Task: estimate the r²SCAN result for InIr4Se8 (space group No. 216).
Answer: In 5s projected DOS at the Fermi level (states/eV per In atom) 0.003, In 5p projected DOS at the Fermi level (states/eV per In atom) 0.018, Ir 5d projected DOS at the Fermi level (states/eV per Ir atom) 0.96 and Se 4p projected DOS at the Fermi level (states/eV per Se atom) 0.52

Task: estimate the r2SCAN+U result for BaLaFe2O6 (space group Fm-3m).
Answer: Ba 5d projected DOS at the Fermi level (states/eV per Ba atom) 0.001, La 5d projected DOS at the Fermi level (states/eV per La atom) 0.001, La 4f projected DOS at the Fermi level (states/eV per La atom) 0.002, Fe 3d projected DOS at the Fermi level (states/eV per Fe atom) 0.15 and O 2p projected DOS at the Fermi level (states/eV per O atom) 0.15

Q: What does r²SCAN give for Y4MgSe5 (space group No. 87)?
A: The Y 4d projected DOS at the Fermi level (states/eV per Y atom) is 0.80 and the Se 4p projected DOS at the Fermi level (states/eV per Se atom) is 0.064.

Q: What does r²SCAN give for MgRh6As4 (space group No. 187)?
A: The Rh 4d projected DOS at the Fermi level (states/eV per Rh atom) is 0.56, the As 4s projected DOS at the Fermi level (states/eV per As atom) is 0.047 and the As 4p projected DOS at the Fermi level (states/eV per As atom) is 0.25.

Q: What does r²SCAN give for Ca3Rh4Si4 (space group I-43m)?
A: The Ca 3d projected DOS at the Fermi level (states/eV per Ca atom) is 0.26, the Rh 4d projected DOS at the Fermi level (states/eV per Rh atom) is 0.31 and the Si 3p projected DOS at the Fermi level (states/eV per Si atom) is 0.32.

Task: estimate the r²SCAN result for BaMg3In2 (space group No. 12).
Answer: Ba 5d projected DOS at the Fermi level (states/eV per Ba atom) 0.58, In 5s projected DOS at the Fermi level (states/eV per In atom) 0.027 and In 5p projected DOS at the Fermi level (states/eV per In atom) 0.91

Q: What does r²SCAN give for CaCu2Ge (space group No. 194)?
A: The Ca 3d projected DOS at the Fermi level (states/eV per Ca atom) is 0.35, the Cu 3d projected DOS at the Fermi level (states/eV per Cu atom) is 0.084, the Ge 4s projected DOS at the Fermi level (states/eV per Ge atom) is 0.030 and the Ge 4p projected DOS at the Fermi level (states/eV per Ge atom) is 0.32.

Task: estimate the r²SCAN result for Mg2CoZn (space group No. 44).
Answer: Co 3d projected DOS at the Fermi level (states/eV per Co atom) 0.49 and Zn 3d projected DOS at the Fermi level (states/eV per Zn atom) 0.006

Task: estimate the r²SCAN result for Ba8PdSn2 (space group No. 12).
Answer: Ba 5d projected DOS at the Fermi level (states/eV per Ba atom) 0.68, Pd 4d projected DOS at the Fermi level (states/eV per Pd atom) 0.089, Sn 5s projected DOS at the Fermi level (states/eV per Sn atom) 0.012 and Sn 5p projected DOS at the Fermi level (states/eV per Sn atom) 0.20

Q: What does r²SCAN give for Cs4Au3Tl (space group No. 25)?
A: The Au 5d projected DOS at the Fermi level (states/eV per Au atom) is 0.025, the Tl 6s projected DOS at the Fermi level (states/eV per Tl atom) is 0.033 and the Tl 6p projected DOS at the Fermi level (states/eV per Tl atom) is 1.70.

Task: estimate the r²SCAN result for La2Ru3Ge5 (space group Ibam).
Answer: La 5d projected DOS at the Fermi level (states/eV per La atom) 0.16, La 4f projected DOS at the Fermi level (states/eV per La atom) 0.028, Ru 4d projected DOS at the Fermi level (states/eV per Ru atom) 0.26, Ge 4s projected DOS at the Fermi level (states/eV per Ge atom) 0.011 and Ge 4p projected DOS at the Fermi level (states/eV per Ge atom) 0.10

Task: estimate the r²SCAN result for Mg3Zr (space group No. 123).
Answer: Zr 4d projected DOS at the Fermi level (states/eV per Zr atom) 1.37